Computed values

Q: What does HSE06 give for LaSn2TaO6 (Fm-3m) (remark: doubtful)?
A: The Im(ñ) at 589 nm is 0.002.